Simulation summary

Formula  Case  Functional  Remark  Result
clean Si(001)-2×1  reaction SiH2Cl2(g) → SiH2Cl* + Cl* (dissociative adsorption; the two halves go to the two atoms of one dimer) at whichever two nearby dimer atoms give the lowest path (bare Si and bare Si), 2.36 nm² cell  transition-state theory on r2SCAN+rVV10  this method missed its lab check on barriers  log k (base 10, s⁻¹) referenced to the adsorbed state, T = 800 °C 11.7; log k (base 10, s⁻¹) referenced to the adsorbed state, T = 1000 °C 11.7
Si(001)-(2×1)-H surface  reaction Si3H8(g) + H* → SiH3* + Si2H6(g) (exchange with a surface group; the molecule's Si atom gives one of its own H atoms to the leaving group, and takes the surface's) at a surface Ge atom next to Ge, A = 2.36 nm² per surface cell  transition-state theory on rev-vdW-DF2//r2SCAN+rVV10  not checked against measurements  log k (base 10, s⁻¹) referenced to the adsorbed state, T = 800 °C 5.2; log k (base 10, s⁻¹) referenced to the adsorbed state, T = 1000 °C 6.4
alpha-cristobalite SiO2 (101) surface, single silanol coverage 4.9 /nm²  reaction O-Hf(OMe)3* + H2O + H2O → O-Hf(OH)(OMe)2* + MeOH + H2O (co-reactant's ligand exchange; following O-H* + Hf(OMe)4 → O-Hf(OMe)3* + MeOH; the grafted Hf is bonded to one O and one OH of the surface), A = 1.63 nm² per surface cell  transition-state theory on HSE06-D3(BJ)//r2SCAN+rVV10  r2SCAN+rVV10 missed its lab check on barriers; a lower path may exist; the products lie above the transition state  log k (base 10, s⁻¹) referenced to the adsorbed state, T = 100 °C 7.3; log k (base 10, s⁻¹) referenced to the adsorbed state, T = 200 °C 8.5; log k (base 10, s⁻¹) referenced to the adsorbed state, T = 300 °C 9.3; log k (base 10, s⁻¹) referenced to the adsorbed state, T = 400 °C 9.8
clean iridium (111) surface  reaction TaCl5 → TaCl4* + Cl* (dissociative adsorption), A = 1.02 nm² per surface cell  transition-state theory on r2SCAN+rVV10  this method missed its lab check on barriers  log k (base 10, s⁻¹) referenced to the adsorbed state, T = 100 °C 9.9; log k (base 10, s⁻¹) referenced to the adsorbed state, T = 200 °C 10.5; log k (base 10, s⁻¹) referenced to the adsorbed state, T = 300 °C 11.0; log k (base 10, s⁻¹) referenced to the adsorbed state, T = 400 °C 11.3
otherwise H-terminated 4H-SiC(000-1) with bilayer steps  reaction CH3* + H* → CH4(g) (recombinative desorption) at two neighbouring atoms of a step's edge (Si-CH3 and Si-H), A = 2.62 nm² per surface cell  transition-state theory on r2SCAN+rVV10  this method missed its lab check on barriers; a spin crossing wasn't calculated; a state with two lone dangling bonds may have a lower, spin-polarized form  log10 k (k in s⁻¹) at 1100 °C 0.8; log10 k (k in s⁻¹) at 1350 °C 2.8; log10 k (k in s⁻¹) at 1600 °C 4.2